DFT results

Ca3SeC3 (P-6m2), (11-20) surface, 8.1 Å film
functional: MACE-MPA-0 (machine-learned potential)
surface energy: 0.73 J m-2

CaNiIn2 (001) surface (Cmcm, #63), 11.3 Å film
functional: MACE-MPA-0 (machine-learned potential)
surface energy: 0.93 J m-2

zinc dibromide (110) surface (I-42d, #122), 10.2 Å film
functional: r²SCAN
surface energy: 0.24 J m-2

Fe2Ir (100) surface (C2/m, #12), 4.2 Å film
functional: HISS
remark: doubtful: it includes the strain energy of another functional's geometry
surface energy: 2.49 J m-2

Mg8Bi (110) surface (I4/mmm, #139), 13.7 Å film
functional: r2SCAN+D3(BJ)
surface energy: 0.94 J m-2

scheelite-type barium tungstate (001) surface, 6.3 Å film
functional: GGA-PBEsol
surface energy: 0.37 J m-2

diiron phosphide (100) surface (Pnma, #62), 11.0 Å film
functional: GGA-PBEsol
surface energy: 2.51 J m-2

TiTaCo2 (P4/mmm), (110) surface, 8.0 Å film
functional: HSE06
remark: doubtful: it includes the strain energy of another functional's geometry
surface energy: 2.55 J m-2

CaMgNi2In4 (010) surface (Amm2, #38), 4.2 Å film
functional: r2SCAN+rVV10
remark: doubtful: it includes the strain energy of another functional's geometry
surface energy: 1.13 J m-2

Sc4Pd2AgIn (R-3m), (10-10) surface, 5.5 Å film
functional: r2SCAN+rVV10
remark: doubtful: it includes the strain energy of another functional's geometry
surface energy: 1.51 J m-2

Ba3IrC3N3 (P63/m), (0001) surface, 11.4 Å film
functional: PET-MAD-S 1.6 (machine-learned potential)
surface energy: 0.48 J m-2

AgCu7 (100) surface (I4/mmm, #139), 7.3 Å film
functional: GGA-PBEsol
surface energy: 1.68 J m-2

Sc3Ru3BP2 (P-62m), (10-10) surface, 22.6 Å film
functional: r2SCAN+SOC
remark: doubtful: it includes the strain energy of another functional's geometry
surface energy: 2.18 J m-2

LaPt4CuGa2 (11-20) surface (R-3m, #166), 4.2 Å film
functional: BEEF-vdW
remark: doubtful: it includes the strain energy of another functional's geometry
surface energy: 1.13 J m-2

LaAuO (101) surface (P4/nmm, #129), 10.6 Å film
functional: r²SCAN
surface energy: 0.70 J m-2

SrAgAl2Si (010) surface (Imm2, #44), 4.4 Å film
functional: HSE06
remark: doubtful: it includes the strain energy of another functional's geometry
surface energy: 0.89 J m-2